Calculated properties

rutile VO2 (P42/mnm), no spin by PBE+U (remark: doubtful: it includes the strain energy of another functional's geometry) → total energy referenced to the ferromagnetically initialised calculation 481.8 meV per V atom
InVTe4 (P-6m2, hexagonal), NSP calculation by PBE+D3(BJ) → total energy referenced to the ferromagnetically initialised calculation 29.35 meV per V atom
VWO5 (Pmn21), no spin by PBE+U (remark: doubtful: it includes the strain energy of another functional's geometry) → total energy referenced to the ferromagnetically initialised calculation 879.7 meV per V atom